{"formula": "Al3As3BiIn", "sg": "P3m1, No. 156", "xc": "DFT-PBEsol", "remark": "without LO-TO splitting", "highest zone-center phonon frequency [cm⁻¹]": 353}